{"formula": "clean Cu(111)", "case": "tetrakis(tert-butoxo)hafnium adsorbed on a full inhibitor layer of acetylacetone (enol) (bound by Hacac → C5H7O2* + ½ H2; 2.7 per nm²), less one molecule per cell,, 1.48 nm² of surface per supercell", "xc": "r2SCAN+rVV10", "remark": "the inhibitors move aside, over an unknown barrier", "minimum Hf(molecule)–H(inhibitor) distance [Å]": 3.20, "vertical distance of the precursor's Hf above the undisturbed layer's highest heavy atom [Å]": 3.2, "Q_Bader(adsorbate) [e]": -0.04}